Relaxed structures from a DFT study of pyridine adsorbed on hydroxylated α-Al2O3(0001), with 5.1 terminal OH and 5.1 bridging OH per nm²

They can include metastable forms and reference structures, such as a clean host or a free molecule. Learned potentials proposed many of the starting structures, and made any amorphous part.

A slab (Al56C5H33NO98), relaxed in r2SCAN+rVV10 with the first 56 atoms held:
193
Lattice="12.5758 0 0 -6.2879 10.891 0 0 0 33" pbc="T T F"
H 12.078 0.426 5.001
H 7.579 1.984 5.002
H 3.086 3.545 5.004
H -1.402 5.098 5.001
H 6.686 6.653 5.001
H 2.189 8.203 5
H -2.3 9.76 5
O 7.993 1.371 5.608
O 3.509 2.935 5.607
O -0.982 4.489 5.608
O 7.103 6.043 5.608
O 2.608 7.595 5.608
O -1.886 9.149 5.608
O 6.199 10.703 5.608
H 1.772 1.181 7.071
H 9.855 2.739 7.071
H 5.361 4.297 7.069
H 0.868 5.855 7.068
H -3.622 7.409 7.069
H 4.464 8.963 7.069
H -0.028 10.52 7.068
Al 7.934 1.521 7.303
Al 3.443 3.078 7.303
Al -1.048 4.633 7.303
Al 7.036 6.189 7.303
Al 2.545 7.744 7.303
Al -1.947 9.3 7.302
Al 6.138 10.855 7.303
O 1.209 1.086 7.858
O 9.293 2.642 7.858
O 4.803 4.198 7.859
O 0.311 5.755 7.858
O -4.18 7.31 7.858
O 3.904 8.866 7.857
O -0.588 10.422 7.856
O 10.981 0.625 8.012
O 3.784 1.529 8.037
O 6.489 2.181 8.012
O -0.707 3.085 8.038
O 1.997 3.737 8.011
O 7.378 4.64 8.038
O -2.493 5.293 8.012
O 2.887 6.196 8.038
O 5.591 6.848 8.012
O -1.605 7.752 8.038
O 1.1 8.405 8.012
O 6.479 9.307 8.038
O -3.392 9.96 8.012
O 1.988 10.864 8.038
Al 5.336 1.127 8.858
Al 0.845 2.683 8.858
Al 8.929 4.239 8.858
Al 4.438 5.795 8.858
Al -0.054 7.351 8.858
Al -4.545 8.906 8.858
Al 3.539 10.462 8.858
Al 2.731 0.519 9.204
Al 10.817 2.079 9.203
Al 6.325 3.634 9.201
Al 1.83 5.189 9.201
Al -2.657 6.744 9.205
Al 5.429 8.299 9.204
Al 0.934 9.856 9.2
O 4.303 0.081 10.101
O 6.746 0.55 10.126
O 9.608 0.962 10.139
O -0.189 1.634 10.102
O 2.253 2.102 10.13
O 5.113 2.521 10.141
O 7.896 3.193 10.097
O 10.34 3.66 10.128
O 0.622 4.069 10.136
O 3.405 4.748 10.098
O 5.847 5.218 10.129
O 8.709 5.633 10.138
O -1.089 6.305 10.096
O 1.356 6.776 10.12
O 4.218 7.19 10.14
O 7.001 7.857 10.106
O -3.138 8.329 10.129
O -0.274 8.748 10.137
O 2.508 9.416 10.099
O 4.95 9.882 10.131
O -4.766 10.299 10.141
Al 8.07 1.563 10.947
Al 2.674 7.783 10.949
Al 12.563 0.002 10.952
Al 3.573 3.118 10.951
Al -0.915 4.675 10.964
Al 7.179 6.226 10.96
Al -1.812 9.335 10.956
Al 5.402 1.034 11.456
Al 0.904 2.592 11.461
Al 9.003 4.148 11.465
Al 4.51 5.701 11.456
Al 0.004 7.256 11.46
Al -4.466 8.794 11.475
Al 3.607 10.368 11.46
O 8.358 0.073 12.282
O 11.217 0.487 12.295
O 1.086 0.96 12.326
O 3.868 1.633 12.286
O 6.724 2.046 12.281
O 9.176 2.505 12.305
O -0.627 3.188 12.293
O 2.236 3.597 12.288
O 4.681 4.071 12.322
O 7.457 4.75 12.268
O -2.27 5.144 12.297
O 0.202 5.609 12.268
O 2.974 6.3 12.269
O 5.828 6.715 12.291
O -1.528 7.871 12.269
O 1.337 8.271 12.284
O 3.781 8.739 12.326
O 6.565 9.407 12.283
O -3.158 9.832 12.294
O -0.71 10.306 12.321
O 8.291 7.175 12.353
Al 2.655 0.52 13.218
Al 10.739 2.085 13.218
Al 6.264 3.637 13.201
Al 1.744 5.19 13.186
Al 5.352 8.294 13.213
Al 0.855 9.856 13.215
Al -2.677 6.717 13.328
Al 8.139 1.485 13.54
Al 2.739 7.688 13.547
Al -1.746 9.249 13.546
Al 6.336 10.802 13.548
Al 3.647 3.028 13.553
Al -0.867 4.625 13.575
Al 7.243 6.137 13.551
O 6.995 0.433 14.416
O 9.679 1.066 14.395
O 2.494 1.98 14.425
O 5.206 2.634 14.396
O -2.008 3.508 14.439
O 0.703 4.184 14.381
O 6.077 5.09 14.41
O -1.219 6.192 14.445
O 1.59 6.632 14.384
O 4.292 7.294 14.398
O -2.896 8.226 14.435
O -0.196 8.859 14.383
O 5.185 9.751 14.417
O -4.693 10.409 14.402
O 7.802 3.104 14.487
O 3.271 4.619 14.548
O 8.733 5.733 14.455
O -2.114 10.858 14.55
O -0.319 1.501 14.55
O 6.854 7.745 14.551
O 2.372 9.275 14.568
Al 0.077 7.245 15.038
Al 5.535 1.074 15.102
Al 1.027 2.633 15.094
Al 4.619 5.733 15.099
Al -4.358 8.85 15.114
Al 3.724 10.396 15.094
H 7.179 3.005 15.221
Al 9.2 4.248 15.238
H 11.702 1.396 15.339
H 2.655 4.562 15.296
H 6.281 7.66 15.329
H 1.783 9.141 15.33
H -2.684 10.762 15.329
H -1.771 5.803 15.807
O -2.261 5.244 16.513
O 5.46 1.176 16.817
O 0.861 2.766 16.8
O 4.558 5.806 16.818
O 0.147 7.36 16.761
O -4.462 8.866 16.828
O 3.682 10.566 16.808
H 9.131 1.761 16.953
N 8.332 3.684 16.969
H -1.566 4.765 16.981
H 7.453 5.55 17.136
H 0.79 6.832 17.234
H 5.803 0.455 17.346
H 4.718 5.008 17.324
H -3.819 8.373 17.338
H 1.249 2.124 17.394
H 4.143 9.938 17.365
C 8.531 2.472 17.513
C 7.578 4.588 17.619
C 7.99 2.131 18.74
C 6.99 4.304 18.836
H 8.182 1.144 19.138
H 6.381 5.057 19.318
C 7.204 3.056 19.409
H 6.755 2.807 20.363

A slab (Al56C5H33NO98), relaxed in r2SCAN+rVV10 with the first 56 atoms held:
193
Lattice="12.5758 0 0 -6.2879 10.891 0 0 0 33" pbc="T T F"
H 12.078 0.426 5.001
H 7.579 1.984 5.002
H 3.086 3.545 5.004
H -1.402 5.098 5.001
H 6.686 6.653 5.001
H 2.189 8.203 5
H -2.3 9.76 5
O 7.993 1.371 5.608
O 3.509 2.935 5.607
O -0.982 4.489 5.608
O 7.103 6.043 5.608
O 2.608 7.595 5.608
O -1.886 9.149 5.608
O 6.199 10.703 5.608
H 1.772 1.181 7.071
H 9.855 2.739 7.071
H 5.361 4.297 7.069
H 0.868 5.855 7.068
H -3.622 7.409 7.069
H 4.464 8.963 7.069
H -0.028 10.52 7.068
Al 7.934 1.521 7.303
Al 3.443 3.078 7.303
Al -1.048 4.633 7.303
Al 7.036 6.189 7.303
Al 2.545 7.744 7.303
Al -1.947 9.3 7.302
Al 6.138 10.855 7.303
O 1.209 1.086 7.858
O 9.293 2.642 7.858
O 4.803 4.198 7.859
O 0.311 5.755 7.858
O -4.18 7.31 7.858
O 3.904 8.866 7.857
O -0.588 10.422 7.856
O 10.981 0.625 8.012
O 3.784 1.529 8.037
O 6.489 2.181 8.012
O -0.707 3.085 8.038
O 1.997 3.737 8.011
O 7.378 4.64 8.038
O -2.493 5.293 8.012
O 2.887 6.196 8.038
O 5.591 6.848 8.012
O -1.605 7.752 8.038
O 1.1 8.405 8.012
O 6.479 9.307 8.038
O -3.392 9.96 8.012
O 1.988 10.864 8.038
Al 5.336 1.127 8.858
Al 0.845 2.683 8.858
Al 8.929 4.239 8.858
Al 4.438 5.795 8.858
Al -0.054 7.351 8.858
Al -4.545 8.906 8.858
Al 3.539 10.462 8.858
Al 2.731 0.52 9.204
Al 10.817 2.079 9.203
Al 6.325 3.634 9.201
Al 1.83 5.189 9.201
Al -2.657 6.744 9.205
Al 5.429 8.299 9.204
Al 0.934 9.856 9.2
O 4.303 0.081 10.101
O 6.745 0.549 10.124
O 9.607 0.962 10.138
O -0.189 1.635 10.102
O 2.254 2.103 10.132
O 5.112 2.521 10.141
O 7.896 3.193 10.096
O 10.34 3.66 10.128
O 0.622 4.069 10.138
O 3.405 4.747 10.1
O 5.847 5.217 10.129
O 8.709 5.633 10.138
O -1.089 6.305 10.097
O 1.356 6.776 10.12
O 4.218 7.19 10.139
O 7.001 7.856 10.106
O -3.138 8.328 10.129
O -0.275 8.747 10.137
O 2.507 9.417 10.097
O 4.95 9.882 10.13
O -4.765 10.3 10.139
Al 12.564 0.002 10.949
Al 8.069 1.563 10.945
Al 2.675 7.784 10.946
Al 3.574 3.117 10.955
Al -0.915 4.675 10.966
Al 7.179 6.225 10.96
Al -1.813 9.335 10.957
Al 5.401 1.034 11.456
Al 0.905 2.593 11.463
Al 9.003 4.147 11.465
Al 4.509 5.7 11.456
Al 0.003 7.255 11.46
Al -4.465 8.792 11.475
Al 3.607 10.37 11.458
O 8.358 0.072 12.28
O 11.218 0.487 12.293
O 1.087 0.961 12.325
O 3.868 1.634 12.287
O 6.724 2.045 12.277
O 9.178 2.504 12.303
O -0.626 3.188 12.295
O 2.238 3.599 12.294
O 4.681 4.072 12.326
O 7.456 4.749 12.267
O -2.269 5.143 12.299
O 0.201 5.61 12.271
O 2.971 6.298 12.268
O 5.828 6.713 12.29
O -1.528 7.869 12.272
O 1.335 8.272 12.286
O 3.778 8.741 12.32
O 6.566 9.407 12.278
O -3.159 9.831 12.293
O -0.712 10.305 12.319
O 8.292 7.173 12.353
Al 2.657 0.52 13.22
Al 10.739 2.085 13.219
Al 6.267 3.633 13.205
Al 1.742 5.192 13.19
Al 5.351 8.294 13.207
Al 0.852 9.859 13.214
Al -2.678 6.714 13.332
Al 8.14 1.484 13.536
Al 2.733 7.692 13.541
Al -1.749 9.247 13.546
Al 6.338 10.802 13.543
Al 3.651 3.028 13.559
Al -0.868 4.624 13.577
Al 7.245 6.134 13.551
O 6.996 0.432 14.412
O 9.678 1.063 14.394
O 2.494 1.982 14.428
O 5.209 2.627 14.397
O -2.008 3.506 14.443
O 0.704 4.186 14.383
O 6.077 5.089 14.414
O 1.591 6.634 14.389
O 4.284 7.299 14.382
O -2.899 8.226 14.439
O -0.196 8.861 14.384
O 5.188 9.749 14.408
O -4.694 10.409 14.398
O -0.318 1.499 14.549
O 7.795 3.105 14.472
O 8.733 5.726 14.455
O -1.22 6.188 14.453
O 6.853 7.739 14.546
O -2.118 10.856 14.542
O 3.285 4.619 14.573
O 2.374 9.278 14.576
Al 0.073 7.247 15.037
Al 5.535 1.066 15.104
Al 1.026 2.632 15.094
Al 4.629 5.748 15.094
Al -4.364 8.851 15.112
Al 3.732 10.395 15.091
H 7.186 2.988 15.214
Al 9.198 4.241 15.245
H 11.706 1.388 15.339
H 2.672 4.536 15.32
H 6.298 7.638 15.336
H 1.777 9.143 15.331
H -2.675 10.756 15.33
H -1.78 5.797 15.822
O -2.275 5.24 16.523
O 5.448 1.113 16.817
O 0.85 2.77 16.8
O 4.707 5.841 16.817
O 0.154 7.399 16.759
O -4.506 8.892 16.823
O 3.766 10.538 16.811
N 8.353 3.586 16.948
H 9.486 1.841 17.018
H -1.59 4.744 16.988
H 7.088 5.231 17.004
H 5.818 0.39 17.324
H 4.17 6.494 17.265
H 0.638 6.754 17.273
H 4.393 10.008 17.305
H 1.275 2.156 17.398
H -3.931 8.347 17.36
C 8.721 2.425 17.518
C 7.372 4.316 17.509
C 8.128 1.967 18.679
C 6.721 3.904 18.655
H 5.909 4.507 19.036
H 8.454 1.022 19.091
C 7.11 2.714 19.254
H 6.609 2.364 20.148

A slab (Al56C5H33NO98), relaxed in r2SCAN+rVV10 with the first 56 atoms held:
193
Lattice="12.5758 0 0 -6.2879 10.891 0 0 0 33" pbc="T T F"
H 12.078 0.426 5.001
H 7.579 1.984 5.002
H 3.086 3.545 5.004
H -1.402 5.098 5.001
H 6.686 6.653 5.001
H 2.189 8.203 5
H -2.3 9.76 5
O 7.993 1.371 5.608
O 3.509 2.935 5.607
O -0.982 4.489 5.608
O 7.103 6.043 5.608
O 2.608 7.595 5.608
O -1.886 9.149 5.608
O 6.199 10.703 5.608
H 1.772 1.181 7.071
H 9.855 2.739 7.071
H 5.361 4.297 7.069
H 0.868 5.855 7.068
H -3.622 7.409 7.069
H 4.464 8.963 7.069
H -0.028 10.52 7.068
Al 7.934 1.521 7.303
Al 3.443 3.078 7.303
Al -1.048 4.633 7.303
Al 7.036 6.189 7.303
Al 2.545 7.744 7.303
Al -1.947 9.3 7.302
Al 6.138 10.855 7.303
O 1.209 1.086 7.858
O 9.293 2.642 7.858
O 4.803 4.198 7.859
O 0.311 5.755 7.858
O -4.18 7.31 7.858
O 3.904 8.866 7.857
O -0.588 10.422 7.856
O 10.981 0.625 8.012
O 3.784 1.529 8.037
O 6.489 2.181 8.012
O -0.707 3.085 8.038
O 1.997 3.737 8.011
O 7.378 4.64 8.038
O -2.493 5.293 8.012
O 2.887 6.196 8.038
O 5.591 6.848 8.012
O -1.605 7.752 8.038
O 1.1 8.405 8.012
O 6.479 9.307 8.038
O -3.392 9.96 8.012
O 1.988 10.864 8.038
Al 5.336 1.127 8.858
Al 0.845 2.683 8.858
Al 8.929 4.239 8.858
Al 4.438 5.795 8.858
Al -0.054 7.351 8.858
Al -4.545 8.906 8.858
Al 3.539 10.462 8.858
Al 2.729 0.521 9.206
Al 10.82 2.076 9.207
Al 6.325 3.632 9.201
Al 1.83 5.188 9.198
Al -2.656 6.744 9.204
Al 5.428 8.302 9.201
Al 0.934 9.856 9.202
O 4.302 0.08 10.108
O 6.742 0.546 10.129
O 9.603 0.964 10.135
O -0.186 1.635 10.104
O 2.254 2.1 10.123
O 5.11 2.514 10.14
O 7.896 3.192 10.102
O 10.337 3.661 10.127
O 0.624 4.079 10.132
O 3.406 4.75 10.09
O 5.852 5.22 10.123
O 8.71 5.634 10.139
O -1.086 6.305 10.103
O 1.355 6.775 10.124
O 4.22 7.189 10.136
O 7 7.863 10.1
O -3.134 8.33 10.136
O -0.277 8.745 10.143
O 2.506 9.414 10.098
O 4.95 9.88 10.125
O -4.766 10.297 10.145
Al 3.564 3.119 10.939
Al 7.177 6.234 10.947
Al 2.679 7.782 10.944
Al 12.558 0.004 10.97
Al 8.071 1.558 10.952
Al -0.907 4.668 10.959
Al -1.815 9.341 10.96
Al 4.51 5.701 11.445
Al 5.396 1.028 11.463
Al 0.906 2.581 11.481
Al 9.01 4.132 11.464
Al 0.016 7.25 11.46
Al -4.473 8.829 11.47
Al 3.609 10.371 11.455
O 8.355 0.07 12.276
O 11.207 0.474 12.272
O 1.106 0.954 12.324
O 3.864 1.625 12.305
O 6.728 2.04 12.28
O 9.179 2.508 12.332
O -0.632 3.204 12.269
O 2.229 3.588 12.272
O 4.702 4.061 12.275
O 7.469 4.746 12.277
O -2.262 5.161 12.29
O 0.197 5.631 12.323
O 2.977 6.305 12.26
O 5.829 6.713 12.285
O 8.271 7.187 12.326
O -1.519 7.857 12.289
O 1.333 8.273 12.29
O 3.787 8.737 12.315
O 6.57 9.415 12.298
O -3.155 9.833 12.317
O -0.707 10.289 12.336
Al 6.262 3.632 13.182
Al 1.792 5.183 13.231
Al -2.737 6.737 13.208
Al 5.356 8.303 13.21
Al 0.867 9.85 13.224
Al 2.637 0.567 13.287
Al 10.774 2.053 13.277
Al 8.132 1.468 13.543
Al 3.676 3.047 13.522
Al 7.221 6.136 13.548
Al 2.762 7.705 13.531
Al -0.841 4.556 13.55
Al -1.752 9.251 13.553
Al -6.244 10.844 13.585
O 6.976 0.415 14.413
O 9.637 1.074 14.418
O -0.387 1.509 14.392
O 5.229 2.636 14.37
O -2.018 3.553 14.43
O 0.666 4.275 14.436
O 6.062 5.082 14.4
O 8.769 5.75 14.405
O 1.625 6.67 14.396
O 4.294 7.261 14.389
O -2.9 8.199 14.425
O -0.202 8.837 14.438
O 5.191 9.732 14.423
O -4.686 10.419 14.434
O 2.565 2.058 14.543
O 7.754 3.075 14.539
O 3.193 4.532 14.482
O -1.246 6.192 14.52
O 2.39 9.303 14.525
O 6.857 7.726 14.552
O -2.109 10.845 14.569
Al 4.51 5.627 14.996
Al 5.531 1.087 15.095
Al 9.098 4.185 15.099
Al 0.149 7.246 15.062
Al -4.366 8.84 15.095
Al 3.754 10.429 15.108
H -0.659 1.606 15.303
H 7.135 3.014 15.284
H -1.816 6.083 15.296
H 6.238 7.621 15.291
H 1.853 9.192 15.323
Al 1.812 3.429 15.409
H -2.635 10.709 15.371
H 1.936 0.709 16.634
O 5.428 1.192 16.807
N 0.788 2.409 16.798
O 9.006 4.279 16.82
O 4.442 5.622 16.758
O 0.281 6.898 16.762
O -4.396 8.908 16.821
O 3.589 10.395 16.825
O 2.09 4.658 16.897
H 1.478 5.43 16.885
H 3.031 5.053 16.957
H -0.489 4.018 17.058
C 1.113 1.161 17.166
H 5.117 5.134 17.234
H 9.178 3.481 17.32
H -4.027 8.171 17.31
H 4.005 9.677 17.304
H 5.976 0.649 17.372
C -0.254 3.015 17.395
H -0.186 7.326 17.477
C 0.407 0.47 18.135
C -1.002 2.389 18.371
H -5.583 10.346 18.355
C 11.905 1.093 18.744
H 10.745 2.915 18.826
H 11.319 0.574 19.493

A slab (Al56C5H33NO98), relaxed in r2SCAN+rVV10 with the first 56 atoms held:
193
Lattice="12.5758 0 0 -6.2879 10.891 0 0 0 33" pbc="T T F"
H 12.078 0.426 5.001
H 7.579 1.984 5.002
H 3.086 3.545 5.004
H -1.402 5.098 5.001
H 6.686 6.653 5.001
H 2.189 8.203 5
H -2.3 9.76 5
O 7.993 1.371 5.608
O 3.509 2.935 5.607
O -0.982 4.489 5.608
O 7.103 6.043 5.608
O 2.608 7.595 5.608
O -1.886 9.149 5.608
O 6.199 10.703 5.608
H 1.772 1.181 7.071
H 9.855 2.739 7.071
H 5.361 4.297 7.069
H 0.868 5.855 7.068
H -3.622 7.409 7.069
H 4.464 8.963 7.069
H -0.028 10.52 7.068
Al 7.934 1.521 7.303
Al 3.443 3.078 7.303
Al -1.048 4.633 7.303
Al 7.036 6.189 7.303
Al 2.545 7.744 7.303
Al -1.947 9.3 7.302
Al 6.138 10.855 7.303
O 1.209 1.086 7.858
O 9.293 2.642 7.858
O 4.803 4.198 7.859
O 0.311 5.755 7.858
O -4.18 7.31 7.858
O 3.904 8.866 7.857
O -0.588 10.422 7.856
O 10.981 0.625 8.012
O 3.784 1.529 8.037
O 6.489 2.181 8.012
O -0.707 3.085 8.038
O 1.997 3.737 8.011
O 7.378 4.64 8.038
O -2.493 5.293 8.012
O 2.887 6.196 8.038
O 5.591 6.848 8.012
O -1.605 7.752 8.038
O 1.1 8.405 8.012
O 6.479 9.307 8.038
O -3.392 9.96 8.012
O 1.988 10.864 8.038
Al 5.336 1.127 8.858
Al 0.845 2.683 8.858
Al 8.929 4.239 8.858
Al 4.438 5.795 8.858
Al -0.054 7.351 8.858
Al -4.545 8.906 8.858
Al 3.539 10.462 8.858
Al 2.732 0.519 9.204
Al 10.817 2.079 9.203
Al 6.325 3.634 9.201
Al 1.83 5.189 9.201
Al -2.657 6.744 9.205
Al 5.429 8.299 9.204
Al 0.934 9.855 9.2
O 4.304 0.081 10.101
O 6.746 0.549 10.126
O 9.608 0.961 10.14
O -0.189 1.634 10.102
O 2.253 2.102 10.13
O 5.113 2.521 10.14
O 7.896 3.192 10.097
O 10.34 3.659 10.128
O 0.622 4.069 10.137
O 3.405 4.748 10.098
O 5.847 5.218 10.129
O 8.71 5.633 10.138
O -1.089 6.305 10.097
O 1.356 6.775 10.12
O 4.218 7.19 10.14
O 7.001 7.857 10.105
O -3.138 8.329 10.129
O -0.274 8.748 10.137
O 2.508 9.416 10.099
O 4.95 9.882 10.131
O -4.765 10.299 10.14
Al 8.07 1.562 10.947
Al 2.674 7.783 10.948
Al 12.563 0.001 10.95
Al 3.573 3.117 10.951
Al -0.915 4.675 10.965
Al 7.18 6.226 10.959
Al -1.812 9.335 10.957
Al 5.403 1.034 11.456
Al 0.903 2.591 11.461
Al 9.003 4.147 11.465
Al 4.51 5.7 11.455
Al 0.005 7.255 11.46
Al -4.465 8.794 11.475
Al 3.607 10.368 11.46
O 8.359 0.072 12.283
O 11.217 0.486 12.295
O 1.086 0.96 12.324
O 3.868 1.632 12.285
O 6.725 2.045 12.28
O 9.177 2.504 12.308
O -0.627 3.187 12.295
O 2.236 3.597 12.288
O 4.681 4.071 12.321
O 7.457 4.749 12.266
O -2.27 5.143 12.298
O 0.201 5.608 12.269
O 2.974 6.299 12.269
O 5.828 6.714 12.291
O -1.527 7.871 12.269
O 1.337 8.27 12.284
O 3.781 8.738 12.326
O 6.566 9.407 12.28
O -3.157 9.832 12.294
O -0.71 10.305 12.322
O 8.291 7.174 12.351
Al 2.656 0.519 13.217
Al 10.741 2.084 13.222
Al 6.265 3.636 13.201
Al 1.743 5.189 13.187
Al 5.353 8.293 13.211
Al 0.855 9.854 13.216
Al -2.678 6.716 13.326
Al 8.14 1.484 13.541
Al 7.243 6.137 13.55
Al 2.74 7.685 13.546
Al -1.745 9.248 13.547
Al 6.338 10.801 13.545
Al 3.647 3.028 13.552
Al -0.868 4.624 13.578
O 6.995 0.432 14.417
O 9.68 1.062 14.4
O 2.495 1.979 14.423
O 5.206 2.633 14.394
O -2.008 3.508 14.445
O 0.703 4.183 14.383
O 6.076 5.09 14.409
O 8.732 5.731 14.45
O -1.221 6.191 14.446
O 1.591 6.631 14.385
O 4.293 7.293 14.399
O -2.897 8.225 14.434
O -0.195 8.857 14.383
O 5.189 9.748 14.412
O -4.692 10.409 14.399
O -0.318 1.5 14.549
O 7.799 3.105 14.485
O 3.272 4.618 14.548
O 6.856 7.744 14.55
O 2.371 9.273 14.566
O -2.112 10.856 14.553
Al 0.076 7.242 15.038
Al 5.536 1.075 15.103
Al 1.028 2.631 15.094
Al 4.619 5.732 15.099
Al -4.357 8.851 15.113
Al 3.727 10.388 15.09
H 7.18 3.002 15.221
Al 9.199 4.25 15.24
H 11.71 1.388 15.341
H 2.653 4.562 15.294
H 6.284 7.658 15.328
H 1.784 9.138 15.329
H -2.684 10.76 15.331
H -1.791 5.822 15.809
O -2.289 5.271 16.514
O 5.469 1.188 16.817
O 0.865 2.752 16.801
O 4.563 5.798 16.819
O 0.144 7.349 16.762
O -4.461 8.889 16.826
O 3.703 10.53 16.809
H 9.298 1.757 16.854
N 8.373 3.616 16.967
H -1.599 4.812 17.008
H 7.363 5.405 17.227
H 0.799 6.83 17.231
H 4.7 4.995 17.322
H -3.846 8.367 17.343
H 4.192 9.899 17.338
H 5.815 0.471 17.35
H 1.259 2.108 17.389
C 8.66 2.397 17.453
C 7.565 4.434 17.664
C 8.156 1.958 18.664
C 7.012 4.051 18.87
H 8.421 0.967 19.006
C 7.315 2.794 19.381
H 6.357 4.734 19.395
H 6.892 2.471 20.325

A slab (Al56C5H33NO98), relaxed in r2SCAN+rVV10 with the first 56 atoms held:
193
Lattice="12.5758 0 0 -6.2879 10.891 0 0 0 33" pbc="T T F"
H 12.078 0.426 5.001
H 7.579 1.984 5.002
H 3.086 3.545 5.004
H -1.402 5.098 5.001
H 6.686 6.653 5.001
H 2.189 8.203 5
H -2.3 9.76 5
O 7.993 1.371 5.608
O 3.509 2.935 5.607
O -0.982 4.489 5.608
O 7.103 6.043 5.608
O 2.608 7.595 5.608
O -1.886 9.149 5.608
O 6.199 10.703 5.608
H 1.772 1.181 7.071
H 9.855 2.739 7.071
H 5.361 4.297 7.069
H 0.868 5.855 7.068
H -3.622 7.409 7.069
H 4.464 8.963 7.069
H -0.028 10.52 7.068
Al 7.934 1.521 7.303
Al 3.443 3.078 7.303
Al -1.048 4.633 7.303
Al 7.036 6.189 7.303
Al 2.545 7.744 7.303
Al -1.947 9.3 7.302
Al 6.138 10.855 7.303
O 1.209 1.086 7.858
O 9.293 2.642 7.858
O 4.803 4.198 7.859
O 0.311 5.755 7.858
O -4.18 7.31 7.858
O 3.904 8.866 7.857
O -0.588 10.422 7.856
O 10.981 0.625 8.012
O 3.784 1.529 8.037
O 6.489 2.181 8.012
O -0.707 3.085 8.038
O 1.997 3.737 8.011
O 7.378 4.64 8.038
O -2.493 5.293 8.012
O 2.887 6.196 8.038
O 5.591 6.848 8.012
O -1.605 7.752 8.038
O 1.1 8.405 8.012
O 6.479 9.307 8.038
O -3.392 9.96 8.012
O 1.988 10.864 8.038
Al 5.336 1.127 8.858
Al 0.845 2.683 8.858
Al 8.929 4.239 8.858
Al 4.438 5.795 8.858
Al -0.054 7.351 8.858
Al -4.545 8.906 8.858
Al 3.539 10.462 8.858
Al 2.73 0.522 9.203
Al 10.817 2.076 9.202
Al 6.325 3.632 9.203
Al 1.833 5.188 9.203
Al -2.656 6.743 9.204
Al 5.427 8.3 9.202
Al 0.935 9.856 9.201
O 4.302 0.082 10.101
O 6.743 0.549 10.127
O 9.606 0.964 10.133
O -0.185 1.637 10.095
O 2.258 2.108 10.13
O 5.112 2.518 10.144
O 7.897 3.191 10.099
O 10.338 3.66 10.126
O 0.627 4.078 10.14
O 3.404 4.749 10.101
O 5.846 5.215 10.128
O 8.709 5.633 10.139
O -1.082 6.301 10.103
O 1.356 6.771 10.13
O 4.216 7.185 10.142
O 6.999 7.858 10.098
O -3.134 8.328 10.13
O -0.274 8.744 10.139
O 2.506 9.414 10.096
O 4.949 9.88 10.122
O -4.765 10.296 10.138
Al 12.559 0.006 10.951
Al 8.071 1.559 10.951
Al 3.575 3.121 10.958
Al -0.912 4.665 10.96
Al 7.171 6.227 10.95
Al 2.679 7.784 10.952
Al -1.811 9.341 10.95
Al 5.401 1.035 11.461
Al 0.915 2.586 11.468
Al 9.005 4.138 11.463
Al 4.503 5.7 11.463
Al 0.017 7.246 11.462
Al -4.476 8.815 11.462
Al 3.611 10.368 11.455
O 8.359 0.074 12.266
O 11.217 0.48 12.267
O 1.102 0.948 12.297
O 3.863 1.627 12.299
O 6.726 2.046 12.29
O 9.18 2.509 12.321
O -0.623 3.196 12.267
O 2.232 3.595 12.305
O 4.681 4.061 12.312
O 7.464 4.74 12.274
O -2.254 5.16 12.286
O 0.197 5.624 12.34
O 2.964 6.293 12.288
O 5.829 6.713 12.29
O 8.274 7.183 12.321
O -1.52 7.853 12.278
O 1.334 8.265 12.288
O 3.781 8.736 12.312
O 6.564 9.407 12.281
O -3.152 9.828 12.295
O -0.71 10.297 12.319
Al 2.643 0.531 13.237
Al 10.771 2.061 13.244
Al 6.249 3.627 13.21
Al -2.729 6.737 13.214
Al 5.351 8.307 13.216
Al 0.869 9.853 13.211
Al 1.762 5.176 13.259
Al 8.153 1.47 13.542
Al 7.241 6.136 13.545
Al 2.744 7.692 13.546
Al -1.753 9.254 13.54
Al -6.233 10.821 13.547
Al 3.632 3.023 13.56
Al -0.836 4.565 13.56
O 6.999 0.416 14.395
O 9.681 1.062 14.39
O -0.316 1.536 14.413
O 5.189 2.62 14.4
O -2.009 3.538 14.403
O 0.692 4.177 14.437
O 6.093 5.078 14.395
O 8.785 5.738 14.389
O 1.592 6.656 14.436
O 4.294 7.299 14.379
O -2.894 8.198 14.41
O -0.205 8.864 14.384
O 5.195 9.762 14.417
O -4.684 10.4 14.39
O 2.481 1.989 14.468
O 3.297 4.636 14.524
O -1.218 6.177 14.548
O 2.379 9.294 14.517
O 7.767 3.063 14.552
O 6.868 7.727 14.563
O -2.111 10.848 14.569
Al 5.555 1.06 15.088
Al 9.124 4.182 15.107
Al 4.648 5.749 15.088
Al 0.125 7.312 15.092
Al -4.351 8.847 15.109
Al 3.742 10.41 15.117
H -0.71 1.427 15.309
Al 1.053 2.66 15.283
H 7.206 2.963 15.338
H 2.796 4.401 15.34
H -1.775 6.07 15.336
H 6.305 7.624 15.348
H 1.88 9.18 15.342
H -2.676 10.733 15.35
O 0.143 2.05 16.665
O 5.57 1.118 16.809
N 2.21 3.673 16.841
O 9.056 4.288 16.816
O 4.704 5.894 16.794
O 0.051 7.307 16.812
O -4.379 8.949 16.817
O 3.473 10.358 16.806
H 3.636 2.172 16.915
H 0.861 5.24 16.958
H 6.222 0.597 17.279
H 9.528 3.643 17.344
H 5.278 5.321 17.301
H -0.47 7.966 17.269
H -4.069 8.231 17.368
H 4.034 9.854 17.393
C 3.197 2.998 17.454
C 1.648 4.714 17.48
H 0.371 2.145 17.586
C 3.642 3.326 18.721
C 2.047 5.108 18.743
H 4.44 2.744 19.161
H 1.572 5.967 19.197
C 3.057 4.4 19.378
H 3.392 4.688 20.367
